Calculated properties

1. the gas-phase protolysis HfF4 + HN(CH3)2 → Hf(N(CH3)2)F3 + HF: ωB97X-D3(BJ) length of the new hafnium–nitrogen bond in the first reaction product 2.00 Å, Hf-N Mayer BO (bond formed, product 1) 1.08, q_Hirshfeld(Hf) in product 1 0.93 e, r_H–F (new bond in product 2) 0.93 Å, Mayer bond index for the H-F bond formed in the second product 0.97